Calculated properties

r²SCAN+rVV10 predicts that an unsupported (100) thin film of brookite-phase TiO2 with 6 cation layers (indexed on a 9.2 × 5.4 × 5.1 Å cell, with 1 × (O replaced by 2 F) on each face per 28 Å² cell) (remark: not checked against measurements) has a mean cation Bader charge in cation layer 1 (counted from the surface, mean of both faces) of 2.33 e, a mean cation Bader charge in cation layer 2 (counted from the surface, mean of both faces) of 2.35 e and a mean cation Bader charge in cation layer 3 (counted from the surface, mean of both faces) of 2.35 e.
r²SCAN+rVV10 gives a free-standing (110) slab of monoclinic (P21/c) HfO2 with 16 cation layers (bare) (remark: not checked against measurements) a mean cation Bader charge in cation layer 1 (counted from the surface, mean of both faces) of 2.58 e, a mean cation Bader charge in cation layer 2 (counted from the surface, mean of both faces) of 2.63 e, a mean cation Bader charge in cation layer 3 (counted from the surface, mean of both faces) of 2.65 e, a mean cation Bader charge in cation layer 4 (counted from the surface, mean of both faces) of 2.65 e, a mean cation Bader charge in cation layer 5 (counted from the surface, mean of both faces) of 2.65 e and a mean cation Bader charge in cation layer 6 (counted from the surface, mean of both faces) of 2.65 e.